Simulation summary

W3Zn2CdMg6 [Fmmm]
functional: HSE12
density of states within about 0.4 eV of the Fermi level: 0.545 states/eV per atom